DFT results

Q: What does DFT-PBEsol give for the (133) AlSn15O32 surface in Fmmm, orthorhombic?
A: The surface energy γ is 1.42 J m⁻².

Q: What does the study of a defect (r²SCAN, against HSE06's band edges) give for Al on Si's site in Mg2Si2As3P in C2?
A: The defect formation energy at mid-gap under the most favorable growth conditions is 0.49 eV and the ΔHf of the defect at EF = E_VBM + Eg/2 on its energetically preferred site, in its most favorable growth limit is 0.49 eV.